Simulation summary

- Sc2SbAsO6 in R3m, +1.6% biaxial strain in the (10-10) plane, other dimensions held: GGA-PBEsol lowest optical phonon at the zone centre (negative if imaginary) 60.75 cm⁻¹
- Zn5Se4Te in R3m: r²SCAN lowest optical phonon at the zone centre (negative if imaginary) 34.84 cm⁻¹, mean lattice thermal conductivity at 300 K 11.78 W/(m K), lattice thermal conductivity across the c axis at 300 K 12.98 W/(m K), mean lattice thermal conductivity at 300 K with a single isotope of each element 12.39 W/(m K)
- rhombohedral perovskite potassium niobium oxide, +0.5% biaxial strain in the (10-10) plane: r²SCAN lowest optical phonon at the zone centre (negative if imaginary) 178.9 cm⁻¹
- Zr3Ti3Ge2As in P-62m, +1% biaxial strain in the (0001) plane: GGA-PBEsol lowest optical phonon at the zone centre (negative if imaginary) 136.5 cm⁻¹
- Al2Ir in Pmmm: r²SCAN lowest optical phonon at the zone centre (negative if imaginary) 73.00 cm⁻¹
- Cd4SSeTe2 in P3m1: Stillinger-Weber (force field) lowest optical phonon at the zone centre (negative if imaginary) 41.93 cm⁻¹
- WRh4 in I4/m: r²SCAN lowest optical phonon at the zone centre (negative if imaginary) 130.6 cm⁻¹
- V2AlC MAX phase in P63/mmc, +3% uniaxial strain along [1-100]: GGA-PBEsol lowest optical phonon at the zone centre (negative if imaginary) 109.7 cm⁻¹
- In2AlN3 in P-3m1, +0.8% biaxial strain in the (0001) plane: r²SCAN lowest optical phonon at the zone centre (negative if imaginary) 114.3 cm⁻¹, mean lattice thermal conductivity at 300 K 6.376 W/(m K), lattice thermal conductivity across the c axis at 300 K 5.951 W/(m K), lattice thermal conductivity along the c axis at 300 K 7.226 W/(m K), mean lattice thermal conductivity at 300 K with a single isotope of each element 6.379 W/(m K)
- CsAgCdO2 in C2/m, on the lattice of CsNaCdO2: GGA-PBEsol lowest optical phonon at the zone centre (negative if imaginary) -36.49 cm⁻¹
- GaAlPSb in Pmc2_1, on the lattice of GaAlAsSb: HSE lowest optical phonon at the zone centre (negative if imaginary) 62.51 cm⁻¹
- VSi2 in Fddd, -1.5% biaxial strain in the (100) plane: r²SCAN lowest optical phonon at the zone centre (negative if imaginary) 207.4 cm⁻¹
- Al4TiSnO10 in Amm2: HSE lowest optical phonon at the zone centre (negative if imaginary) 135.4 cm⁻¹
- Sr4GeTeI2 in P2/m, -3% uniaxial strain along [100]: r²SCAN lowest optical phonon at the zone centre (negative if imaginary) 39.77 cm⁻¹
- TiV2Ir in P42/mmc: PET-OMat-S (machine-learned potential) lowest optical phonon at the zone centre (negative if imaginary) 128.9 cm⁻¹
- TaPd2Al in P4/mmm, -1% biaxial strain in the (001) plane: r²SCAN lowest optical phonon at the zone centre (negative if imaginary) 115.0 cm⁻¹
- SnGe3Si6 in Imm2, -1.5% biaxial strain in the (100) plane: r²SCAN (remark: doubtful: differences from other cells or methods may come from unequal k-meshes, smearings or other settings) lowest optical phonon at the zone centre (negative if imaginary) 57.30 cm⁻¹
- zirconium(IV) sulfide in R-3m, -1% biaxial strain in the (0001) plane: PET-OMAD-S+D3(BJ) (machine-learned potential) lowest optical phonon at the zone centre (negative if imaginary) 27.77 cm⁻¹
- LaY2LuO6 in P3m1, -1.5% biaxial strain in the (0001) plane: GGA-PBEsol lowest optical phonon at the zone centre (negative if imaginary) 66.95 cm⁻¹, mean electronic relative permittivity 4.660, long-wavelength refractive index (mean over directions) 2.159, birefringence (extraordinary less ordinary index) -0.046
- BaSiO3 in R-3m, +1.2% biaxial strain in the (11-20) plane: GGA-PBEsol lowest optical phonon at the zone centre (negative if imaginary) 97.16 cm⁻¹, mean electronic relative permittivity 3.977, long-wavelength refractive index (mean over directions) 1.994 [lab value: unstrained BaSiO3 (P212121): refractive index = 1.67]
- TiPt2Cu in I4/mmm: EAM (force field) lowest optical phonon at the zone centre (negative if imaginary) 108.2 cm⁻¹
- brookite titania in Pbca, +4.5% shear strain between [100] and [001]: r²SCAN lowest optical phonon at the zone centre (negative if imaginary) 111.8 cm⁻¹
- CaLaPdZn2 in Imm2, +2.4% biaxial strain in the (100) plane: SevenNet-l3i5 (machine-learned potential) lowest optical phonon at the zone centre (negative if imaginary) 48.65 cm⁻¹
- AgCu2Al4 in Cmmm: GGA-PBEsol lowest optical phonon at the zone centre (negative if imaginary) 56.86 cm⁻¹